Computed values

crystal	space group	case	method	remark	result
β-Si₃N₄(0001) functionalized with NH₂ at 6.0/nm² and NH at 6.0/nm²	-	gain peak (mostly the symmetric N-H stretch of weakly hydrogen-bonded NH2 bonded to Si) in the infrared difference spectrum (after less before, reacting groups only, field normal to the surface, 20 cm-1 line width) of the step N-H* + MoF6 → N-MoF5* + HF, cell covering 1.5 square nanometres	r2SCAN+rVV10	not checked against measurements; the product may have lower forms	infrared intensity gained (per cell, as that of one line of the same height) 19 km/mol
amorphous Ga-Zn mixed oxide with a molar Ga-to-Zn ratio of 1:2	-	O atom (bonded to 1 Ga and 3 Zn; 2.91 Å from the defect) at an O vacancy (charge 0; the missing O was bonded to 2 Ga and 1 Zn; nearest metals Ga at 1.6 Å, Ga at 1.6 Å, Zn at 2.9 Å, Zn at 3.4 Å and Zn at 3.4 Å)	HSE06 on r2SCAN geometries	such values missed their lab check; a learned potential made the glass; includes a lasting rearrangement of the glass	quadrupole coupling C_Q of ¹⁷O -2.28 MHz
the reaction HCOOH* → COOH* + H* on Rh(111) precovered with 3.0 CH2CHCH2 per nm²	-	1.01 nm² cell	harmonic transition-state theory on r2SCAN+rVV10//rev-vdW-DF2	the same calculation in rev-vdW-DF2 missed its lab check on clean surfaces' barriers; the slab's lower magnetic state isn't used	log10 of the forward rate constant in s⁻¹ (200 °C) 11.4; log10 of the forward rate constant in s⁻¹ (300 °C) 11.7; log10 of the forward rate constant in s⁻¹ (400 °C) 11.9; log10 of the backward rate constant in s⁻¹ (300 °C, per site at unit coverages) 2.8
surface reaction SiClF₂_ads → SiF₂_ads + Cl_ads on NiSi(010) terminated by both Ni and Si atoms (axis convention b < a < c)	-	-	RPBE//rev-vdW-DF2	-	activation barrier from the adsorbed reactant 0.20 eV
amorphous HfF4	-	reaction Hf* + TMEDA(g) → Hf(TMEDA)* (TMEDA = tetramethylethylenediamine) at a top Hf atom (originally bonded to 6 F), 1.39 nm² cell	rev-vdW-DF2//r2SCAN+rVV10	not checked against measurements; one site of one small amorphous model	reaction energy of the ligand's uptake -1.95 eV
aqueous conversion of [Cr(C2H7NO)(H2O)5]³⁺ (octahedral, quartet, ligand bound by 1 alcohol O, protonated at amine N) to [Cr(C2H8NO)(OH)(H2O)4]³⁺ (octahedral, quartet, ligand bound by 1 alcohol OH, protonated at amine N and coordinated alcohol O)	-	balanced by liquid water; ligand, in any protonation state: ethanolamine	LC-ωPBE-D3(BJ)/SMD//B3LYP-D4 with no outer waters	not checked against measurements	standard Gibbs energy change at 25 °C 0.6 kJ/mol
amorphous In-Ga mixed oxide with a molar In-to-Ga ratio of 3:1	-	In atom (neighbours O at 2.03, 2.09, 2.13 and 2.24 Å; nearest metal In at 2.90 Å; 2.02 Å from the defect) at an O vacancy holding one H (charge 0; as H on metal; the missing O was bonded to 2 In and 1 Ga; nearest metals In at 2.0 Å, In at 2.1 Å, In at 3.4 Å, In at 3.5 Å and In at 3.7 Å)	HSE06 on r2SCAN geometries	a learned potential made the glass; this form is never the stable one in HSE06	net s spin on the atom (in its PAW sphere) 0.054 electrons; net p spin on the atom (in its PAW sphere) 0.052 electrons; net d spin on the atom (in its PAW sphere) 0.015 electrons
amorphous In-Ga-Zn-O (In:Ga:Zn = 4:2:3)	-	In atom (neighbours O at 2.08, 2.13, 2.14, 2.16 and 2.18 Å; nearest metal In at 3.24 Å; 2.47 Å from the defect) at an O vacancy (charge +2; the missing O was bonded to 1 In, 1 Ga and 2 Zn; nearest metals Zn at 2.1 Å, In at 2.5 Å, Ga at 2.6 Å, Zn at 2.7 Å and Zn at 3.5 Å)	HSE06 on r2SCAN geometries	such values missed their lab check, which had only other elements; a learned potential made the glass; includes a lasting rearrangement of the glass	quadrupole coupling C_Q of ¹¹⁵In 254 MHz; field-gradient asymmetry η 0.31
3-atom Ir cluster on the Cu(111) surface	-	best structure from the search, no reaction with the substrate	RPBE	the same calculation in r2SCAN+rVV10 missed its lab check	binding energy per atom against isolated adatoms (positive if bound) 1.01 eV; energy to detach one atom as an isolated adatom 1.65 eV; energy per atom relative to the bulk metal 1.93 eV; binding energy per atom against free atoms (positive if bound) 4.60 eV
loss of one H atom from adsorbed NH₂ to the surface, forming NH* and H*, on Al-terminated Al₃Ta(110)	-	-	optB88-vdW//rev-vdW-DF2	the same calculation in rev-vdW-DF2 missed its lab check	activation barrier from the adsorbed reactant 1.48 eV
the gas-phase dissociative ionization e⁻ + TiH2F → TiH2 + F⁺ + 2 e⁻	-	-	ωB97M-V//ωB97X-D3(BJ)	not checked against measurements; an electronic state is unsure	thermochemical threshold energy at 0 K 23.68 eV
niobium	Im3̄m	niobium diffusion via vacancies, path: a nearest-neighbour hop	r2SCAN meta-GGA	an unconfirmed saddle; the same calculation in PBEsol missed its lab check	migration volume (positive if pressure raises the barrier) -0.3 Å³; slope of the migration barrier with tensile biaxial strain in the (110) plane (minimum over orientations) -82 meV/%; slope of the migration barrier with tensile biaxial strain in the (110) plane (maximum over orientations) 85 meV/%; slope of the migration barrier with tensile strain under uniaxial stress along [100] 1 meV/%